DFT results

Formula, Space group, Case, Method, Remark, Mobility μ_p of holes in the photodiode material [cm²/(V s)]
AgCd2BO4, I-42m, "wavelength: 355, thickness: 2000, diameter: 50, bias: 3, gap: HSE06, bands: semilocal, electron mobility: 174", AMSET (on r²SCAN's bands), with an input set by hand, 4.6
GeSiO4, P3121, "wavelength: 193, thickness: 2000, diameter: 80, bias: 5, gap: HSE06, bands: semilocal, hole mobility: 0.7, shift: -0.81", a device simulation on DFT inputs, with an input set by hand, 0.7